First-principles data

Q: What does rev-vdW-DF2 give for NaLa2BiSeS (P3m1)?
A: The theoretical band gap is 0.50 eV.

Task: estimate the HSE06 result for HfGeS3 (Pnma).
Answer: theoretical band gap 1.78 eV

Task: estimate the r²SCAN result for PdSi12As6 (R-3).
Answer: E_f -0.02 eV/atom

Q: What does r²SCAN give for CrNi (P4/mmm)?
A: The magnetization M is 0.10 μB/atom.

Q: What does r²SCAN give for Ca3Pd (Pnma)?
A: The lightness in CIE L*a*b* colour space is 86, the b* (yellowness/blueness) is 14, the plasma frequency anisotropy ωp,mid/ωp,max along the principal axes is 0.96, the solar absorptance of a flat surface is 32 %, the Q_LSP (−ε′/ε″) at 633 nm is 1.34 and the reflectivity at 633 nm is 71 %.

Task: estimate the HSE06 result for ZnGaAsS (R3m).
Answer: E_f -0.67 eV/atom

Q: What does r2SCAN+rVV10 give for Sr3PbTe4 (R-3m)?
A: The density is 5.59 g/cm^3, the energy above the convex hull of competing phases is 14 meV/atom and the crystal binding energy relative to isolated atoms is 4.01 eV/atom.

Q: What does r²SCAN give for the (041) surface of TlCuTiS3 (Cmcm)?
A: The surface formation energy is 0.32 J m-2.

Task: estimate the r2SCAN+U result for InWO4 (C2/m).
Answer: magnetization M 0.00 μB/atom

Task: estimate the PBEsol result for NiRhIn2 (Fm-3m).
Answer: E_f -0.25 eV/atom

Task: estimate the r²SCAN result for the (221) face of Ga4Si3P4N12 (P-43n) (remark: may be polar).
Answer: surface formation energy 2.32 J m-2

Task: estimate the r2SCAN+rVV10 result for the (101) face of CsGe2Cl5 (Pmn2_1).
Answer: surface formation energy 0.16 J m-2

Q: What does r²SCAN give for TlGa8Al3O17 (R3m) (no spin)?
A: The E_f is -2.33 eV/atom.

As measured, MgCu2 (Fd-3m) has a density of 5.7924 g/cm³ (single crystal, 200 K).
Q: What does r²SCAN give for cubic Laves phase MgCu2?
A: The density is 5.97 g/cm^3, the energy above the convex hull of competing phases is -56 meV/atom, the crystal binding energy relative to isolated atoms is 3.29 eV/atom and the density of states at the Fermi level is 0.39 per eV per atom.

Task: estimate the r2SCAN+rVV10 result for elpasolite K2NaCoF6.
Answer: theoretical Eg^dir 2.54 eV

Q: What does r²SCAN give for the (001) surface of Bi4Ti3O12 (Aea2)?
A: The surface formation energy is 0.85 J m-2.